| Formula | Symmetry | Functional | Remark | low-frequency dielectric constant |
|---|---|---|---|---|
| FrInO2 | I-42d, tetragonal | PBEsol | - | 13.5 |
| SrPtPoO6 | P312, trigonal | PBEsol | doubtful | 11.8 |
| CsUO3Br | P21/m, monoclinic | r2SCAN | - | 9.6 |
| Na4In3RhSe8 | R-3m, rhombohedral | PBEsol | doubtful | 19.3 |